Relaxed structures from a DFT study of the reaction OH* + NH3 → NH2* + H2O (surface group's replacement) on hydroxylated bixbyite In2O3(111), with 3.4 bridging OH per nm²

They can include metastable forms and reference structures, such as a clean host or a free molecule. Learned potentials proposed many of the starting structures, and made any amorphous part.

A slab (H15In48NO78), relaxed in r2SCAN+rVV10 with the first 49 atoms held:
142
Lattice="14.3236 0 0 -7.1618 12.4046 0 0 0 25" pbc="T T F"
H 4.276 0.312 6.001
H 11.913 3.546 6
H 5.291 8.563 6
H 0.086 6.326 6.257
H -1.729 9.163 6.256
H 1.632 9.319 6.257
O 4.125 0.157 6.938
O 12.12 3.493 6.937
O 5.232 8.755 6.94
O -0.043 6.332 7.211
O 1.694 9.202 7.211
O -1.659 9.272 7.21
O 3.449 5.996 7.622
O -3.697 6.417 7.621
O 0.241 12.394 7.621
O 8.838 3.029 7.812
O 5.363 3.233 7.812
O 7.277 6.14 7.812
O 10.528 0.131 7.859
O 2.008 3.218 7.858
O 8.942 9.053 7.859
In -1.904 5.331 8.169
In 3.492 8.091 8.17
In -1.595 11.385 8.169
In 3.666 1.933 8.328
In 7.031 1.986 8.265
In 10.812 2.209 8.328
In 9.084 5.096 8.264
In 5.364 5.319 8.264
In 7 8.26 8.328
In -0.003 8.269 8.389
In 1.7 5.216 8.525
In -3.497 8.32 8.525
In 1.79 11.269 8.525
In 0.347 2.245 8.673
In -5.394 10.978 8.673
In 5.04 11.583 8.672
O 1.87 0.644 8.817
O 12.826 1.298 8.816
O 6.782 10.46 8.818
O -0.257 4.351 9.133
O 3.517 10.007 9.134
O -3.268 10.448 9.133
O 5.279 0.783 9.196
O 11.002 4.181 9.196
O 5.197 7.437 9.195
O -1.653 7.294 9.305
O 1.667 7.327 9.305
O -0.021 10.185 9.306
O 7.318 2.256 10.322
O 5.459 4.942 10.323
O 8.725 5.216 10.33
O 10.552 1.845 10.523
O 3.479 2.343 10.523
O 7.449 8.218 10.526
O 1.938 4.88 10.688
O -3.908 8.28 10.688
O 1.964 11.639 10.696
O 0.29 2.019 10.848
O -5.562 11.141 10.849
O 5.251 11.644 10.854
In 2.056 0.872 11.168
In 5.41 1.29 11.199
In 12.535 1.344 11.164
In 10.508 4.054 11.205
In 5.567 7.072 11.203
In 6.882 10.188 11.164
In 0.002 4.138 11.311
In -3.583 10.334 11.309
In 3.562 10.325 11.339
In 8.759 1.2 11.449
In 7.165 4.138 11.365
In 3.821 4.218 11.45
In 1.792 6.927 11.461
In 8.904 6.991 11.462
In -2.055 7.396 11.451
In 0.276 10.485 11.466
O -0.293 6.251 11.772
O 1.894 9.015 11.812
O -1.609 9.53 11.76
O -1.931 3.384 11.949
O 5.194 9.041 11.942
O -3.267 12.385 11.949
O 6.873 0.069 12.109
O 10.852 5.934 12.135
O 3.772 6.405 12.11
O 5.608 3.04 12.374
O 8.893 3.331 12.372
O 6.997 6.037 12.379
O 12.647 0.939 13.309
O 1.649 0.979 13.314
O 7.183 10.478 13.314
O 9.138 0.841 13.452
O 0.27 3.941 13.491
O 3.336 4.054 13.452
O 9.032 7.485 13.463
O -3.877 10.199 13.489
O 3.595 10.639 13.546
O 1.506 6.941 13.807
O -1.848 7.635 13.818
O 0.359 10.263 13.753
In -0.346 6.028 13.945
In -1.757 9.708 13.933
In 2.088 9.045 14.039
In -1.689 3.052 14.11
In 5.379 9.39 14.103
In -3.677 12.344 14.111
In 7.16 12.4 14.209
In 7.314 0.024 14.288
In 3.531 6.024 14.307
In -3.661 6.353 14.326
In 10.843 0.177 14.45
In 8.972 2.961 14.438
In 5.244 3.15 14.445
In 1.898 2.931 14.463
In 7.291 6.285 14.453
In 8.764 9.293 14.468
O 3.868 8.068 14.729
O -2.001 5.054 14.776
O -1.79 11.625 14.784
O 7.068 2.118 14.897
O 8.971 5.051 14.895
O 5.495 5.206 14.899
O 3.68 1.835 15.047
O 10.893 2.265 15.045
O 6.94 8.298 15.061
O 0.027 1.939 15.402
O -5.494 11.408 15.403
O 5.472 11.476 15.414
O 2.211 4.757 15.723
O -4.097 8.124 15.712
O 1.915 12.066 15.83
N 1.68 9.323 16.276
H -0.115 1.95 16.355
H 1.762 10.348 16.386
H 5.553 11.377 16.368
H -5.413 11.526 16.355
H 9.004 0.304 16.544
H 2.52 4.636 16.626
H -4.291 7.937 16.635
H 0.782 9.019 16.629
H 2.419 8.843 16.778

A slab (H15In48NO78), relaxed in r2SCAN+rVV10 with the first 49 atoms held:
142
Lattice="14.3236 0 0 -7.1618 12.4046 0 0 0 25" pbc="T T F"
H 4.276 0.312 6.001
H 11.913 3.546 6
H 5.291 8.563 6
H 0.086 6.326 6.257
H -1.729 9.163 6.256
H 1.632 9.319 6.257
O 4.125 0.157 6.938
O 12.12 3.493 6.937
O 5.232 8.755 6.94
O -0.043 6.332 7.211
O 1.694 9.202 7.211
O -1.659 9.272 7.21
O 3.449 5.996 7.622
O -3.697 6.417 7.621
O 0.241 12.394 7.621
O 8.838 3.029 7.812
O 5.363 3.233 7.812
O 7.277 6.14 7.812
O 10.528 0.131 7.859
O 2.008 3.218 7.858
O 8.942 9.053 7.859
In -1.904 5.331 8.169
In 3.492 8.091 8.17
In -1.595 11.385 8.169
In 3.666 1.933 8.328
In 7.031 1.986 8.265
In 10.812 2.209 8.328
In 9.084 5.096 8.264
In 5.364 5.319 8.264
In 7 8.26 8.328
In -0.003 8.269 8.389
In 1.7 5.216 8.525
In -3.497 8.32 8.525
In 1.79 11.269 8.525
In 0.347 2.245 8.673
In -5.394 10.978 8.673
In 5.04 11.583 8.672
O 1.87 0.644 8.817
O 12.826 1.298 8.816
O 6.782 10.46 8.818
O -0.257 4.351 9.133
O 3.517 10.007 9.134
O -3.268 10.448 9.133
O 5.279 0.783 9.196
O 11.002 4.181 9.196
O 5.197 7.437 9.195
O -1.653 7.294 9.305
O 1.667 7.327 9.305
O -0.021 10.185 9.306
O 7.313 2.246 10.329
O 5.445 4.945 10.329
O 8.721 5.212 10.329
O 10.549 1.845 10.524
O 3.478 2.342 10.527
O 7.446 8.217 10.529
O 1.946 4.885 10.686
O -3.907 8.276 10.691
O 1.958 11.647 10.69
O 0.289 2.02 10.847
O -5.56 11.136 10.847
O 5.261 11.644 10.844
In 2.055 0.872 11.172
In 5.413 1.282 11.207
In 12.537 1.343 11.161
In 10.502 4.049 11.206
In 5.562 7.071 11.207
In 6.887 10.186 11.175
In 0.005 4.144 11.305
In -3.58 10.331 11.313
In 3.573 10.336 11.313
In 7.158 4.135 11.364
In 8.759 1.198 11.461
In 3.816 4.215 11.468
In 1.788 6.928 11.453
In 8.901 6.986 11.465
In -2.059 7.391 11.453
In 0.264 10.487 11.458
O -0.293 6.259 11.769
O 1.89 9.027 11.773
O -1.607 9.527 11.779
O -1.931 3.386 11.944
O -3.265 12.381 11.948
O 5.192 9.038 11.95
O 6.875 0.048 12.133
O 10.849 5.927 12.141
O 3.764 6.423 12.135
O 5.598 3.041 12.376
O 8.887 3.331 12.374
O 6.997 6.034 12.375
O 12.629 0.927 13.298
O 1.649 0.976 13.31
O 7.177 10.491 13.321
O 9.131 0.853 13.466
O 0.279 3.972 13.466
O 3.32 4.068 13.472
O 9.024 7.481 13.468
O -3.884 10.196 13.492
O 3.603 10.663 13.488
O 1.491 6.986 13.805
O -1.863 7.615 13.816
O 0.365 10.204 13.805
In -0.342 6.031 13.95
In 2.109 9.092 13.953
In -1.775 9.684 13.957
In -1.664 3.038 14.086
In 5.36 9.414 14.113
In -3.681 12.343 14.112
In -0.007 0.015 14.231
In 7.324 0.002 14.325
In 3.496 6.053 14.327
In 10.658 6.341 14.33
In 8.96 2.948 14.443
In 5.228 3.164 14.449
In 7.285 6.283 14.448
In 10.836 0.175 14.455
In 1.878 2.929 14.478
In 8.747 9.297 14.463
O -1.991 5.04 14.806
O 3.783 8.144 14.778
O -1.789 11.608 14.776
O 7.05 2.119 14.889
O 8.965 5.044 14.893
O 5.469 5.236 14.892
O 3.675 1.837 15.041
O 6.911 8.297 15.039
O 10.899 2.275 15.054
O 0.027 1.95 15.357
O -5.501 11.41 15.405
O 5.452 11.466 15.406
O 2.156 4.793 15.701
O -4.11 8.123 15.702
O 1.924 11.899 15.695
H -0.351 2.183 16.245
H 5.52 11.369 16.362
H -5.432 11.552 16.355
H 2.355 4.739 16.64
H -4.247 7.979 16.642
H 1.856 12.049 16.641
H 11.845 2.719 16.94
H -1.559 4.041 16.993
N -1.588 3.07 17.296
H -1.616 3.063 18.308

A slab (H15In48NO78), relaxed in r2SCAN+rVV10 with the first 49 atoms held:
142
Lattice="14.3236 0 0 -7.1618 12.4046 0 0 0 25" pbc="T T F"
H 4.276 0.312 6.001
H 11.913 3.546 6
H 5.291 8.563 6
H 0.086 6.326 6.257
H -1.729 9.163 6.256
H 1.632 9.319 6.257
O 4.125 0.157 6.938
O 12.12 3.493 6.937
O 5.232 8.755 6.94
O -0.043 6.332 7.211
O 1.694 9.202 7.21
O -1.659 9.272 7.21
O 3.449 5.996 7.622
O -3.696 6.416 7.621
O 0.241 12.394 7.621
O 8.838 3.029 7.812
O 5.363 3.233 7.812
O 7.277 6.14 7.812
O 10.528 0.13 7.859
O 2.008 3.218 7.858
O 8.942 9.052 7.859
In -1.904 5.331 8.169
In 3.492 8.091 8.17
In -1.595 11.385 8.169
In 3.666 1.933 8.328
In 7.031 1.986 8.265
In 10.812 2.209 8.328
In 9.084 5.096 8.264
In 5.364 5.319 8.264
In 7 8.26 8.328
In -0.003 8.269 8.389
In 1.7 5.216 8.525
In -3.497 8.32 8.525
In 1.79 11.269 8.525
In 0.347 2.245 8.673
In -5.394 10.978 8.673
In 5.04 11.583 8.672
O 1.87 0.644 8.817
O 12.826 1.298 8.816
O 6.782 10.46 8.818
O -0.257 4.351 9.133
O 3.517 10.007 9.134
O -3.268 10.448 9.133
O 5.279 0.783 9.196
O 11.002 4.181 9.196
O 5.198 7.437 9.195
O -1.653 7.294 9.305
O 1.667 7.327 9.305
O -0.021 10.185 9.306
O 7.318 2.256 10.322
O 5.458 4.941 10.323
O 8.724 5.216 10.329
O 10.553 1.845 10.523
O 3.478 2.343 10.523
O 7.449 8.218 10.525
O 1.938 4.881 10.689
O -3.907 8.28 10.688
O 1.964 11.639 10.695
O 0.29 2.02 10.848
O -5.562 11.14 10.849
O 5.251 11.645 10.853
In 2.055 0.872 11.168
In 5.41 1.289 11.199
In 12.535 1.344 11.164
In 10.507 4.054 11.205
In 5.566 7.072 11.202
In 6.883 10.188 11.163
In 0.002 4.139 11.312
In -3.582 10.333 11.31
In 3.563 10.326 11.339
In 8.759 1.199 11.449
In 7.164 4.138 11.364
In 3.821 4.218 11.449
In 1.792 6.928 11.461
In 8.904 6.99 11.461
In -2.055 7.396 11.452
In 0.276 10.485 11.467
O -0.293 6.252 11.774
O 1.894 9.016 11.814
O -1.608 9.53 11.762
O -1.931 3.385 11.948
O 5.194 9.042 11.94
O -3.267 12.385 11.949
O 6.873 0.067 12.109
O 10.852 5.934 12.135
O 3.771 6.404 12.109
O 5.608 3.04 12.374
O 8.892 3.331 12.371
O 6.995 6.036 12.378
O 12.648 0.94 13.31
O 1.649 0.979 13.314
O 7.184 10.479 13.313
O 9.139 0.841 13.451
O 0.27 3.943 13.492
O 3.335 4.054 13.452
O 9.031 7.486 13.46
O -3.875 10.198 13.491
O 3.598 10.64 13.547
O 1.505 6.944 13.81
O -1.85 7.635 13.821
O 0.361 10.262 13.758
In -0.347 6.03 13.947
In -1.754 9.708 13.936
In 2.09 9.046 14.041
In -1.689 3.054 14.109
In 5.381 9.39 14.1
In -3.678 12.343 14.111
In 7.16 12.401 14.21
In 7.315 0.024 14.289
In 3.531 6.022 14.306
In -3.664 6.353 14.326
In 10.844 0.179 14.449
In 8.972 2.961 14.437
In 5.244 3.149 14.445
In 1.898 2.931 14.463
In 7.29 6.285 14.451
In 8.763 9.293 14.467
O 3.874 8.065 14.722
O -2.002 5.056 14.775
O -1.79 11.625 14.785
O 7.069 2.118 14.897
O 8.97 5.051 14.895
O 5.495 5.204 14.898
O 3.68 1.835 15.048
O 10.893 2.267 15.043
O 6.939 8.298 15.061
O 0.029 1.94 15.403
O -5.494 11.408 15.403
O 5.474 11.477 15.414
O 2.21 4.758 15.723
O -4.116 8.115 15.717
O 1.921 12.078 15.833
N 1.756 9.34 16.286
H -0.111 1.951 16.355
H 1.807 10.368 16.39
H 5.556 11.381 16.369
H -5.413 11.525 16.356
H 9.011 0.322 16.542
H 2.518 4.641 16.626
H -4.325 7.921 16.635
H 2.543 8.889 16.738
H 0.896 8.999 16.696

A slab (H12In48O78), relaxed in r2SCAN+rVV10 with the first 49 atoms held:
138
Lattice="14.3236 0 0 -7.1618 12.4046 0 0 0 25" pbc="T T F"
H 4.276 0.312 6.001
H 11.913 3.546 6
H 5.291 8.563 6
H 0.086 6.326 6.257
H -1.729 9.163 6.256
H 1.632 9.319 6.257
O 4.125 0.157 6.938
O 12.12 3.493 6.937
O 5.232 8.755 6.94
O -0.043 6.332 7.211
O 1.694 9.202 7.21
O -1.659 9.272 7.21
O 3.449 5.996 7.622
O -3.696 6.416 7.621
O 0.241 12.394 7.621
O 8.838 3.029 7.812
O 5.363 3.233 7.812
O 7.277 6.14 7.812
O 10.528 0.13 7.859
O 2.008 3.218 7.858
O 8.942 9.052 7.859
In -1.904 5.331 8.169
In 3.492 8.091 8.17
In -1.595 11.385 8.169
In 3.666 1.933 8.328
In 7.031 1.986 8.265
In 10.812 2.209 8.328
In 9.084 5.096 8.264
In 5.364 5.319 8.264
In 7 8.26 8.328
In -0.003 8.269 8.389
In 1.7 5.216 8.525
In -3.497 8.32 8.525
In 1.79 11.269 8.525
In 0.347 2.245 8.673
In -5.394 10.978 8.673
In 5.04 11.583 8.672
O 1.87 0.644 8.817
O 12.826 1.298 8.816
O 6.782 10.46 8.818
O -0.257 4.351 9.133
O 3.517 10.007 9.134
O -3.268 10.448 9.133
O 5.279 0.783 9.196
O 11.002 4.181 9.196
O 5.198 7.437 9.195
O -1.653 7.294 9.305
O 1.667 7.327 9.305
O -0.021 10.185 9.306
O 7.318 2.232 10.335
O 5.446 4.942 10.326
O 8.724 5.188 10.336
O 3.469 2.352 10.523
O 7.454 8.206 10.52
O 10.544 1.83 10.553
O 1.938 4.891 10.685
O -3.898 8.275 10.691
O 1.958 11.653 10.709
O 0.294 2.027 10.842
O -5.55 11.139 10.834
O 5.267 11.648 10.845
In 2.046 0.868 11.17
In 5.38 1.312 11.186
In 12.549 1.344 11.162
In 10.497 4.031 11.21
In 5.566 7.079 11.211
In 6.897 10.177 11.175
In 0.001 4.148 11.305
In -3.577 10.334 11.312
In 3.586 10.334 11.322
In 7.154 4.122 11.361
In 0.271 10.481 11.44
In 8.758 1.188 11.519
In 3.809 4.232 11.461
In 1.782 6.937 11.456
In 8.908 6.977 11.459
In -2.059 7.388 11.459
O -0.289 6.258 11.772
O 1.872 9.041 11.787
O -1.588 9.538 11.784
O -1.925 3.386 11.929
O 5.201 9.042 11.964
O -3.272 12.393 11.953
O 6.841 0.051 12.077
O 10.847 5.91 12.13
O 3.758 6.432 12.122
O 5.589 3.043 12.383
O 8.876 3.267 12.384
O 6.997 6.018 12.369
O 12.67 0.945 13.31
O 1.621 0.981 13.307
O 7.251 10.464 13.275
O 0.267 3.964 13.478
O 3.301 4.088 13.459
O 9.044 7.47 13.454
O -3.872 10.18 13.467
O 3.598 10.687 13.477
O 9.022 0.757 13.62
O 1.486 7.013 13.8
O -1.858 7.624 13.787
O 0.37 10.272 13.899
In -0.335 6.049 13.96
In 2.117 9.12 13.961
In -1.782 9.679 13.964
In -1.678 3.088 14.091
In -3.738 12.338 14.111
In 7.105 0.085 14.2
In 5.387 9.432 14.159
In 7.165 12.365 14.242
In 3.486 6.078 14.326
In 10.656 6.342 14.329
In 10.905 0.225 14.393
In 5.175 3.2 14.45
In 7.274 6.284 14.444
In 8.756 9.283 14.449
In 1.871 2.936 14.465
In 8.918 2.972 14.47
O -1.988 5.081 14.787
O 3.786 8.154 14.758
O -1.858 11.611 14.786
O 6.989 2.14 14.893
O 10.869 2.35 14.916
O 8.941 5.051 14.893
O 5.448 5.251 14.885
O 3.65 1.843 15.031
O 6.936 8.269 15.024
O 0.015 1.951 15.396
O 5.753 11.216 15.396
O -5.428 11.403 15.384
O 2.154 4.801 15.68
O -4.077 8.134 15.679
H 5.088 11.414 16.094
H -0.121 1.954 16.349
H -5.408 11.504 16.342
O 3.35 11.891 16.287
H 2.285 4.8 16.632
H -4.2 8.001 16.623
H 10.304 0.197 16.9

A slab (H13In48NO77), relaxed in r2SCAN+rVV10 with the first 49 atoms held:
139
Lattice="14.3236 0 0 -7.1618 12.4046 0 0 0 25" pbc="T T F"
H 4.276 0.312 6.001
H 11.913 3.546 6
H 5.291 8.563 6
H 0.086 6.326 6.257
H -1.729 9.163 6.256
H 1.632 9.319 6.257
O 4.125 0.157 6.938
O 12.12 3.493 6.937
O 5.232 8.755 6.94
O -0.043 6.332 7.211
O 1.694 9.202 7.211
O -1.659 9.272 7.21
O 3.449 5.996 7.622
O -3.697 6.417 7.621
O 0.241 12.394 7.621
O 8.838 3.029 7.812
O 5.363 3.233 7.812
O 7.277 6.14 7.812
O 10.528 0.131 7.859
O 2.008 3.218 7.858
O 8.942 9.053 7.859
In -1.904 5.331 8.169
In 3.492 8.091 8.17
In -1.595 11.385 8.169
In 3.666 1.933 8.328
In 7.031 1.986 8.265
In 10.812 2.209 8.328
In 9.084 5.096 8.264
In 5.364 5.319 8.264
In 7 8.26 8.328
In -0.003 8.269 8.389
In 1.7 5.216 8.525
In -3.497 8.32 8.525
In 1.79 11.269 8.525
In 0.347 2.245 8.673
In -5.394 10.978 8.673
In 5.04 11.583 8.672
O 1.87 0.644 8.817
O 12.826 1.298 8.816
O 6.782 10.46 8.818
O -0.257 4.351 9.133
O 3.517 10.007 9.134
O -3.268 10.448 9.133
O 5.279 0.783 9.196
O 11.002 4.181 9.196
O 5.197 7.437 9.195
O -1.653 7.294 9.305
O 1.667 7.327 9.305
O -0.021 10.185 9.306
O 7.323 2.236 10.337
O 5.447 4.935 10.329
O 8.724 5.172 10.341
O 10.543 1.829 10.548
O 3.464 2.363 10.523
O 7.472 8.191 10.508
O 1.929 4.912 10.698
O -3.901 8.269 10.691
O 1.954 11.65 10.701
O 0.288 2.027 10.846
O -5.553 11.137 10.837
O 5.282 11.644 10.829
In 6.9 10.169 11.146
In 2.045 0.874 11.157
In 5.373 1.324 11.179
In 12.541 1.333 11.175
In 10.498 4.02 11.21
In 5.577 7.048 11.198
In -0.003 4.153 11.316
In -3.576 10.332 11.303
In 3.587 10.31 11.291
In 7.16 4.11 11.373
In 8.765 1.175 11.519
In 3.795 4.247 11.465
In 1.781 6.981 11.496
In 8.914 6.965 11.458
In -2.059 7.381 11.458
In 0.273 10.466 11.46
O -0.286 6.265 11.794
O -1.609 9.525 11.774
O 5.23 9.009 11.905
O 1.891 9.066 11.854
O -3.279 12.395 11.949
O 6.83 0.063 12.047
O -1.933 3.377 11.951
O 10.844 5.906 12.127
O 3.76 6.437 12.128
O 5.58 3.048 12.387
O 8.89 3.246 12.403
O 7.005 6.007 12.375
O 12.629 0.93 13.321
O 1.619 0.99 13.297
O 7.223 10.465 13.281
O 3.746 10.695 13.366
O 0.257 3.957 13.487
O 3.302 4.113 13.472
O 9.032 7.449 13.465
O -3.895 10.184 13.466
O 9.012 0.726 13.63
O -1.876 7.609 13.809
O 0.294 10.31 13.807
O 1.475 7.08 13.863
In -0.322 6.045 13.981
In -1.804 9.672 13.952
In -1.709 3.035 14.113
In 2.145 9.314 14.13
In 5.406 9.391 14.059
In -3.755 12.348 14.1
In 7.052 0.092 14.157
In 7.149 12.389 14.189
In 3.465 6.122 14.323
In 10.658 6.319 14.324
In 7.282 6.272 14.448
In 8.762 9.273 14.448
In 10.84 0.084 14.505
In 8.933 2.917 14.486
In 1.868 2.955 14.465
In 5.167 3.221 14.452
O -2 5.039 14.779
O 3.825 8.179 14.76
O -1.897 11.608 14.8
O 6.974 2.133 14.89
O 8.95 5.014 14.889
O 5.444 5.272 14.893
O 3.639 1.854 15.027
O 10.862 2.204 15.027
O 6.937 8.286 15.036
O 0.006 1.945 15.392
O -5.487 11.411 15.387
O 5.567 11.406 15.394
O 2.141 4.805 15.693
O -4.097 8.121 15.693
N 2.544 10.963 15.781
H -0.14 1.953 16.344
H 5.694 11.28 16.34
H -5.396 11.55 16.335
H 3.188 10.532 16.442
H 1.758 11.261 16.355
H 2.276 4.794 16.644
H -4.24 7.983 16.634

A slab (H13In48NO77), relaxed in r2SCAN+rVV10 with the first 49 atoms held:
139
Lattice="14.3236 0 0 -7.1618 12.4046 0 0 0 25" pbc="T T F"
H 4.276 0.312 6.001
H 11.913 3.546 6
H 5.291 8.563 6
H 0.086 6.326 6.257
H -1.729 9.163 6.256
H 1.632 9.319 6.257
O 4.125 0.157 6.938
O 12.12 3.493 6.937
O 5.232 8.755 6.94
O -0.043 6.332 7.211
O 1.694 9.202 7.21
O -1.659 9.272 7.21
O 3.449 5.996 7.622
O -3.696 6.416 7.621
O 0.241 12.394 7.621
O 8.838 3.029 7.812
O 5.363 3.233 7.812
O 7.277 6.14 7.812
O 10.528 0.13 7.859
O 2.008 3.218 7.858
O 8.942 9.052 7.859
In -1.904 5.331 8.169
In 3.492 8.091 8.17
In -1.595 11.385 8.169
In 3.666 1.933 8.328
In 7.031 1.986 8.265
In 10.812 2.209 8.328
In 9.084 5.096 8.264
In 5.364 5.319 8.264
In 7 8.26 8.328
In -0.003 8.269 8.389
In 1.7 5.216 8.525
In -3.497 8.32 8.525
In 1.79 11.269 8.525
In 0.347 2.245 8.673
In -5.394 10.978 8.673
In 5.04 11.583 8.672
O 1.87 0.644 8.817
O 12.826 1.298 8.816
O 6.782 10.46 8.818
O -0.257 4.351 9.133
O 3.517 10.007 9.134
O -3.268 10.448 9.133
O 5.279 0.783 9.196
O 11.002 4.181 9.196
O 5.198 7.437 9.195
O -1.653 7.294 9.305
O 1.667 7.327 9.305
O -0.021 10.185 9.306
O 7.313 2.242 10.33
O 5.447 4.946 10.327
O 8.717 5.217 10.325
O 10.55 1.844 10.523
O 3.48 2.34 10.524
O 7.446 8.219 10.526
O 1.94 4.874 10.687
O -3.904 8.282 10.691
O 1.958 11.646 10.693
O 0.287 2.016 10.849
O -5.559 11.138 10.847
O 5.26 11.647 10.849
In 2.056 0.871 11.167
In 5.42 1.276 11.209
In 12.529 1.343 11.177
In 10.504 4.054 11.204
In 5.56 7.073 11.206
In 6.886 10.185 11.168
In -0.002 4.132 11.313
In -3.579 10.332 11.315
In 3.572 10.343 11.318
In 7.158 4.137 11.362
In 1.783 6.913 11.445
In 8.761 1.202 11.467
In 3.819 4.212 11.459
In 8.902 6.99 11.461
In -2.057 7.395 11.456
In 0.267 10.496 11.457
O -0.296 6.245 11.769
O 1.883 9.021 11.758
O -1.597 9.533 11.78
O -3.264 12.383 11.946
O -1.936 3.384 11.951
O 5.186 9.041 11.95
O 10.842 5.934 12.132
O 3.761 6.424 12.128
O 6.879 0.044 12.153
O 5.599 3.04 12.372
O 8.886 3.345 12.368
O 6.991 6.036 12.374
O 12.631 0.936 13.326
O 1.648 0.976 13.311
O 7.183 10.483 13.307
O 9.141 0.869 13.461
O 0.263 3.94 13.49
O 3.326 4.066 13.459
O 9.022 7.492 13.46
O -3.877 10.197 13.489
O 3.591 10.655 13.509
O 1.493 6.952 13.792
O -1.86 7.625 13.804
In -0.353 6.023 13.948
In 2.113 9.04 13.914
O 0.391 10.19 13.854
In -1.758 9.691 13.959
In -1.7 3.052 14.116
In 5.359 9.414 14.113
In -3.671 12.341 14.108
In 7.155 12.403 14.207
In 3.504 6.039 14.325
In 10.652 6.354 14.326
In 7.342 0.016 14.362
In 8.966 2.975 14.437
In 5.237 3.164 14.446
In 7.281 6.292 14.447
In 10.815 0.176 14.503
In 1.893 2.926 14.462
In 8.751 9.301 14.46
O -2.009 5.057 14.776
O 3.785 8.128 14.778
O -1.783 11.615 14.771
O 7.058 2.148 14.895
O 8.96 5.065 14.894
O 5.47 5.236 14.89
O 3.679 1.835 15.039
O 6.911 8.303 15.042
O 10.885 2.289 15.051
O 0.031 1.939 15.404
O -5.499 11.407 15.4
O 5.48 11.44 15.404
O 2.182 4.773 15.702
O -4.11 8.133 15.699
N 1.893 12.084 15.88
H -0.102 1.949 16.357
H 1.878 11.183 16.352
H 5.558 11.316 16.356
H -5.42 11.52 16.353
H 8.989 0.364 16.631
H 2.395 4.72 16.638
H -4.251 7.976 16.636
